First-principles data

tetragonal Fe1 P1 Pt1 [P4/nmm] / r2SCAN (remark: metallic, and in good metals electrons carry most of the heat) / B/G ratio 4.07 / longitudinal sound velocity 4.10 km/s / S-wave velocity VS 1.76 km/s / mean sound speed 1.99 km/s / θD 251 K / κph,min 0.76 W/m-K